First-principles data

transition-state theory on r²SCAN+rVV10 run on pristine amorphous HfO2, reaction Ru(tmm)(CO)3 → Ru(tmm)(CO)2* + CO (Ru(tmm)(CO)3 = tricarbonyl(trimethylenemethane)ruthenium) at a full inhibitor layer of aniline (bound by aniline → C6H6N* + H*; 1.7 per nm²), 1.19 nm² cell, gas at 10 Pa (remark: not checked against measurements; an unconfirmed saddle; one patch of a glass that a learned potential made; with estimated vibrations) finished: Arrhenius Ea of the reaction from the adsorbed state at 250 °C = 1.91 eV, log10 of the frequency factor for reaction of the adsorbed molecule in s⁻¹ at 250 °C = 12.7, log10 of the rate constant from the adsorbed state in s⁻¹ at 250 °C = -5.7, log10 of the rate constant of the reverse reaction in s⁻¹ at 250 °C = 6.4, base-10 logarithm of the reactive sticking coefficient, 250 °C = -16.9